First-principles data

Within MACE-MPA-0 (machine-learned potential), a neutral Sc-on-Cr antisite in ScCrS3 in R-3 (30-atom cell, from the pure elements) is found to have a ΔE<sub>f</sub> of -2.88 eV. A neutral gallium-on-aluminum antisite defect (Ga<sub>Al</sub>) (site 1 of 3) in ScGa<sub>2</sub>Al<sub>3</sub>N<sub>6</sub> in P3m1 (36-atom simulation cell, with respect to the elemental phases) was studied in DFT-HSE06 (remark: doubtful: it includes the strain energy of another functional's geometry), where its ΔE<sub>f</sub> equals 1.83 eV. A neutral oxygen-site vacancy (V<sub>O</sub>) (site 2 of 2) in ordered Sr<sub>0.5</sub>Ca<sub>0.5</sub>TiO<sub>3</sub> in I-42m (40-atom simulation cell, with respect to the elemental phases) was studied in DFT-r2SCAN, where its ΔE<sub>f</sub> equals 5.96 eV. A neutral gallium-site vacancy (V<sub>Ga</sub>) in ordered In<sub>0.4</sub>Ga<sub>0.4</sub>Al<sub>0.2</sub>As in I-4m2 (30-atom simulation cell, with respect to the elemental phases) was studied in DFT-PBEsol, where its ΔE<sub>f</sub> equals 3.36 eV. A neutral In-on-P antisite (next to 4 In) in In5GaP2As4 in P3m1 (36-atom cell, from the pure elements) was studied in AM05 (remark: doubtful: it includes the strain energy of another functional's geometry), where its ΔE<sub>f</sub> equals 2.26 eV. Within DFT-r2SCAN, a neutral Sn vacancy in TiMoSn in I4/mmm (30-atom cell, from the pure elements) is found to have a ΔE<sub>f</sub> of 1.58 eV. Within r2SCAN+rVV10, a neutral selenium-site vacancy (V<sub>Se</sub>) (site 1 of 2) in Pd<sub>3</sub>Se<sub>4</sub> in R-3m (28-atom supercell, Pd-rich conditions) is found to have a ΔE<sub>f</sub> of 1.15 eV. A neutral palladium-site vacancy (V<sub>Pd</sub>) in YAgPd<sub>6</sub>O<sub>8</sub> in Pm-3 (32-atom simulation cell, with respect to the elemental phases) was studied in vdW-DF-cx (remark: doubtful: it includes the strain energy of another functional's geometry), where its ΔE<sub>f</sub> equals 1.63 eV. A neutral zinc-site vacancy (V<sub>Zn</sub>) in Hf<sub>2</sub>ZnC in P2<sub>1</sub>/m (32-atom simulation cell, with respect to the elemental phases) was studied in MACE-MPA-0 (machine-learned potential), where its ΔE<sub>f</sub> equals 1.76 eV. A neutral selenium-site vacancy (v<sub>Se</sub>) (6-fold site) in Ag<sub>3</sub>Mn<sub>3</sub>VSe<sub>8</sub> in R-3m (30-atom simulation cell, with respect to the elemental phases) was studied in PET-OMat-S (machine-learned potential), where its ΔE<sub>f</sub> equals 1.35 eV. A neutral strontium-site vacancy (V<sub>Sr</sub>) in Sr<sub>2</sub>NiH<sub>5</sub> in I4mm (32-atom simulation cell, with respect to the elemental phases) was studied in DFT-r2SCAN (remark: doubtful: a missing or small moment may come from starting with too little spin, or none), where its ΔE<sub>f</sub> equals 1.82 eV. Within DFT-PBEsol, a neutral silver-on-palladium antisite defect (Ag<sub>Pd</sub>) (next to 6 Ag, 4 Pd and 2 Sn) in Pd<sub>6</sub>Ag<sub>5</sub>Sn in P2/m (24-atom simulation cell, with respect to the elemental phases) is found to have a ΔE<sub>f</sub> of 0.31 eV.